{"compound": "TlScS₂", "space_group": "P6₃/mmc", "method": "HSE06 + SOC", "intrinsic conductivity normalised by the relaxation time τ at 600 K [×10¹⁸ per Ω m s]": 3.7e-05}
{"compound": "Ba₅In₄Te₄S₇", "space_group": "Imm2", "method": "HSE06 + SOC", "intrinsic electrical conductivity in the a direction divided by the relaxation time at 900 K [×10¹⁸ per Ω m s]": 3.2e-05, "undoped electrical conductivity over relaxation time along the b axis at 900 K [×10¹⁸ per Ω m s]": 7.5e-06, "intrinsic σ/τ along c at 900 K [×10¹⁸ per Ω m s]": 1.6e-05}